First-principles data

Task: estimate the DFT-r2SCAN result for MnRhCoSi (F4̄3m, #216).
Answer: wavenumber of the lowest-lying optical phonon at the Brillouin zone centre (negative if imaginary) 231.2 cm-1

Task: estimate the DFT-PBEsol result for PdIn (P63/mmc) (on the lattice of AuIn).
Answer: wavenumber of the lowest-lying optical phonon at the Brillouin zone centre (negative if imaginary) 96.63 cm-1

Task: estimate the DFT-PBEsol result for RhPdZn₂ (P4/mmm, #123).
Answer: wavenumber of the lowest-lying optical phonon at the Brillouin zone centre (negative if imaginary) 89.17 cm-1, phonon-limited basal-plane resistivity at 300 K 3.445 micro-ohm cm, c-axis electron-phonon resistivity at 300 K 4.235 micro-ohm cm, λ 0.089 and electron mean free path λ (300 K) 42.70 nm

Task: estimate the DFT-r2SCAN result for Ba3AlO4F (I4/mcm).
Answer: wavenumber of the lowest-lying optical phonon at the Brillouin zone centre (negative if imaginary) 35.62 cm-1

Q: What does DFT-HSE06 give for InGaB₂Sb₄ (Amm2, #38)?
A: The wavenumber of the lowest-lying optical phonon at the Brillouin zone centre (negative if imaginary) is 31.64 cm-1.

Task: estimate the PET-MAD-S 1.6 (machine-learned potential) result for NbMo5PtCu (Pmm2).
Answer: wavenumber of the lowest-lying optical phonon at the Brillouin zone centre (negative if imaginary) 98.77 cm-1

Q: What does PET-OMAD-S (machine-learned potential) give for HfTaC2 (Pmmn)?
A: The wavenumber of the lowest-lying optical phonon at the Brillouin zone centre (negative if imaginary) is 116.3 cm-1.

Q: What does DFT-PBEsol give for AlSb (F4̄3m, #216) (+0.8% equibiaxial strain in (110))?
A: The wavenumber of the lowest-lying optical phonon at the Brillouin zone centre (negative if imaginary) is 306.6 cm-1, the isotropic average of the lattice thermal conductivity tensor at 300 K is 41.15 W/(m·K) and the average κ_L at 300 K (isotopically pure) is 42.17 W/(m·K).
When unstrained AlSb (zincblende, F-43m) is measured, the thermal conductivity is 0.56 W/(cm K) (300 K).

Task: estimate the r²SCAN+D3(BJ) result for CdI2-type SiS2 (P-3m1) (+1% uniaxial strain along [11-20]).
Answer: wavenumber of the lowest-lying optical phonon at the Brillouin zone centre (negative if imaginary) 239.5 cm-1

Q: What does DFT-PBEsol give for FeGa₂Si (P6₃/mmc, #194) (keeping the FeAl₂Si lattice)?
A: The wavenumber of the lowest-lying optical phonon at the Brillouin zone centre (negative if imaginary) is 93.48 cm-1.

Task: estimate the SevenNet-l3i5 (machine-learned potential) result for Cs₃CuF₆ (P1̄, #2) (at p = 6 GPa) (remark: doubtful).
Answer: wavenumber of the lowest-lying optical phonon at the Brillouin zone centre (negative if imaginary) 65.53 cm-1

Q: What does r²SCAN+rVV10 give for SiP (R3m, #160)?
A: The wavenumber of the lowest-lying optical phonon at the Brillouin zone centre (negative if imaginary) is 110.7 cm-1.

Task: estimate the PET-OMAD-S (machine-learned potential) result for TiNbGe (P4/nmm, #129).
Answer: wavenumber of the lowest-lying optical phonon at the Brillouin zone centre (negative if imaginary) 90.56 cm-1

Task: estimate the PBEsol0 result for Hf₂ZrGeO₈ (I4̄, #82).
Answer: wavenumber of the lowest-lying optical phonon at the Brillouin zone centre (negative if imaginary) 113.2 cm-1

Q: What does Stillinger-Weber (force field) give for ordered ZnS₀.₂Te₀.₈ (R3m, #160) (+3.38% shear deformation between [112̄0] and [0001])?
A: The wavenumber of the lowest-lying optical phonon at the Brillouin zone centre (negative if imaginary) is 36.63 cm-1.

Task: estimate the DFT-r2SCAN result for L12 Pt₃Mg.
Answer: wavenumber of the lowest-lying optical phonon at the Brillouin zone centre (negative if imaginary) 117.2 cm-1